{"formula": "rhombohedral NaLaIn2I6", "sg": "R3", "case": "-1.5% uniaxial deformation along [0001]", "xc": "PBEsol", "theoretical smallest direct gap [eV]": 2.371}
{"formula": "Cs2NaSbO4", "sg": "I-4", "xc": "mTASK", "theoretical smallest direct gap [eV]": 5.266}
{"formula": "monoclinic KTlO", "sg": "C2/m", "case": "-1.2% uniaxial deformation along [010]", "xc": "GW (G₀W₀@HSE06)", "theoretical smallest direct gap [eV]": 3.084}
{"formula": "SnInBiTe4", "case": "atomically thin sheet, uniaxial strain εxx = +1%, x ∥ shortest lattice vector", "xc": "GW (G₀W₀@PBE)", "theoretical smallest direct gap [eV]": 1.028}